crystal; space group; system; theory; remark; E_f [eV]
Pb4Cd3S5Te2; P1; neutral Pb vacancy (site 1 of 4), 28-atom cell, from the pure elements; LDA; doubtful: it includes the strain energy of another functional's geometry; 2.00
In3GaAs4; #6; neutral indium vacancy (site 1 of 3), relative to the pure elements, supercell of 32 atoms; PBEsol; -; 3.14
ferroelectric RbH2PO4; -; neutral hydrogen vacancy, relative to the pure elements, supercell of 32 atoms; SCAN; doubtful: it includes the strain energy of another functional's geometry; 3.07
La2Cu3Al; #194; neutral copper vacancy, relative to the pure elements, supercell of 36 atoms; HSE06; doubtful: it includes the strain energy of another functional's geometry; 1.06
Ti2Ni9Sb; #123; neutral interstitial boron, relative to the pure elements, supercell of 48 atoms; HSE06; doubtful: it includes the strain energy of another functional's geometry; 0.03
Yb5Sn3; #140; neutral interstitial carbon, in the tin-rich limit, using a cell of 32 atoms; HSE06; doubtful: it includes the strain energy of another functional's geometry; 2.72
Mg3PdGa2Al3; #157; neutral gallium vacancy, relative to the pure elements, supercell of 27 atoms; HSE06; doubtful: it includes the strain energy of another functional's geometry; 1.21
TiTaB3; #63; neutral tantalum-on-titanium antisite defect, relative to the pure elements, supercell of 50 atoms; r2SCAN; -; 0.82
Y4Ir4Ga; #12; neutral gallium-on-iridium antisite defect (9-fold site), relative to the pure elements, supercell of 27 atoms; r2SCAN+SOC; doubtful: it includes the strain energy of another functional's geometry; 0.24
Ga2AlP3; Cc; neutral Al-on-Ga antisite (site 1 of 2), 48-atom cell, from the pure elements; SevenNet-0 (machine-learned potential); -; -0.46
BaMg9Al3; P-1; neutral Al vacancy (next to 10 Mg), 26-atom cell, from the pure elements; PET-OMAD-S (machine-learned potential); -; 0.69
ZrTiNb2N4; #156; neutral titanium-on-zirconium antisite defect, relative to the pure elements, supercell of 32 atoms; PBEsol; -; -0.02